Calculated properties

- [Ti(C4H5NO4)(OH)2(H2O)](aq), distorted octahedral, singlet, ligand bound by 1 amine N and 2 carboxyl O; ligand, in any protonation state: iminodiacetate: B3LYP-D4/C-PCM with no outer waters highest ν_harm 3822 cm-1
- surface decomposition of CH3* to CH2* + H* on the Si termination of tetragonal-phase WSi2(112): harmonic transition-state theory on optB88-vdW//rev-vdW-DF2 (remark: the same calculation in rev-vdW-DF2 missed its lab check on barriers; the surface itself rearranges) log10 k_fwd (s⁻¹) at 200 °C -3.7, log10 k_fwd (s⁻¹) at 300 °C -0.9, log10 k_fwd (s⁻¹) at 400 °C 1.1, log10(k_rev/s⁻¹) at 300 °C, per site at unit coverages 2.9
- hydroxylated monoclinic ZrO2(-111), with 4.5 bridging OH per nm², ethanol adsorbed, 1.33 nm² cell, gas at 10 Pa: transition-state theory on r2SCAN+rVV10 (remark: not checked against measurements; includes a rearrangement of the surface) log₁₀ of the equilibrium fractional surface coverage of the undissociated molecule at 250 °C, reactions excluded -0.3
- amorphous Al2O3 on amorphous InGaZn4O7, Al atom (bonded to 4 O at 1.81 to 2.05 Å and 1 N at 1.90 Å; bonded to the added N; 2.1 Å into the amorphous Al2O3 from the interface) at an O vacancy with added NH (charge 0; at the interface) in a stack: HSE06 ΔSCF (remark: atoms' shifts narrowly missed their lab check; one small model of the interface; includes a wider rearrangement of the stack; atoms move off their sites; the frozen core made Al's shifts 12% off in test molecules) Al 2p binding energy shift relative to the average inside the defect-free amorphous Al2O3 -0.42 eV
- HCl on the fully Si–F terminated Si(111) surface, molecular adsorption, coverage 0.87 nm⁻²: r2SCAN+rVV10 (remark: not checked against measurements; an idealized termination) adsorption energy, defined as E(adsorbate/surface) − E(surface) − E(free adsorbate) -0.11 eV
- stack of HfO2/SiO2 on Si0.5Ge0.5(001) strained to Si, interface 3, the second interface of SiO2 with HfO2: HISS (remark: one small model of the interface; the alloy is an ordered stand-in; the same calculation in HSE06 missed its lab check) ΔEV, EV(a-SiO2) − EV(a-HfO2) -0.75 eV, electron barrier height from the amorphous SiO2 CBM to the amorphous HfO2 CBM -1.44 eV
- InGaZnO4 in the R3m structure with 25% Ge occupancy of the Zn positions (dopant density 3.1×10²¹ cm⁻³), ordered uncharged dopants in a crystal with separate gallium and zinc layers, r2SCAN-optimized lattice of the undoped material, spin-orbit effects ignored: TASK on r2SCAN geometries (remark: not checked against measurements; the Fermi level is uncertain) EF relative to the CB edge 2.574 eV
- EuGe2-type CaSi2 in P-3m1: PBEsol + Boltzmann transport with electron-phonon scattering (remark: the same calculation in r2SCAN missed its lab check) phonon-limited electrical resistivity along a at 295 K 17.7 μΩ cm, ρph along the c axis at 295 K 33.3 μΩ cm, resistivity due to phonon scattering at T = 295 K (1/σ_avg, with σ averaged over directions) 21.0 μΩ cm, EMFP at 295 K (ρλ product / phonon-limited resistivity) 13.8 nm
- gas-phase ion-pair formation e⁻ + Si(NsBu2) → Si⁻ + NsBu2⁺ (rearranged) + e⁻: ωB97M-V//ωB97X-D3(BJ) (remark: not checked against measurements) thermochemical threshold at 0 K 7.02 eV
- Cu in Fm-3m, Zn-N pair (Zn on Cu's site and interstitial N), 108-site supercell, 1.99 Å apart, sharing 4 host neighbours, N beside 5 Cu: PBEsol on rescaled r2SCAN geometries (remark: not checked against measurements) binding energy Eb (positive values indicate an attractive interaction) -0.113 eV
- amorphous SiO2 surface bearing 4.1 OH groups per nm², reaction [C2H2N3]* + Ru(tmm)(CO)3 → [C2H2N3]Ru(tmm)(CO)2* + CO (Ru(tmm)(CO)3 = tricarbonyl(trimethylenemethane)ruthenium) at a full inhibitor layer of 1,2,4-triazole (bound by triazole + OH* → C2H2N3* + H2O; 3.4 per nm²), 1.45 nm² supercell: rev-vdW-DF2//r2SCAN+rVV10 (remark: not checked against measurements; one patch of a glass that a learned potential made; the slab has a lower form) ΔE, separated reactants → adsorbed products 0.43 eV, reaction energy from the separated reactants to the separated products 0.59 eV
- 4H-SiC, pair made of the C self-interstitial and an O interstitial, 4H polytype, 0 charge state, C1 symmetry: HSE06 at r2SCAN's lattice average C–C bond length over 2 bonds to the defect C 1.523 Å, length of the defect's O-C bond 1.458 Å